Calculated properties

At the binary-encounter-Bethe (BEB) theory on G0W0 levels//ωB97X-D3(BJ) level, gaseous W(NH2) (name: amidotungsten) (remark: not checked against measurements; a ground state's spin is unsure) shows a maximum total ionisation cross section by electron impact of 10.7 Å² and an electron kinetic energy at the ionisation cross-section peak (E_peak) of 56 eV.

At the RPBE//r²SCAN+rVV10 level, the reaction Hf(OH)2* + 2 F* → Hf vacancy + HfF2(OH)2(g) at a top Hf atom (originally bonded to 6 F; already out on the surface, 6.3 Å from its lattice site) on fluorine-terminated m-HfO2(-111) with a F surface density of 18.3 nm⁻² (with surface reconstruction, 1.31 nm² surface cell) (remark: not checked against measurements; the surface has many rebuilt forms, and lower ones may exist; the surface is metastable, as it has a lower form) shows an energy required for desorption of the etch product of 0.27 eV.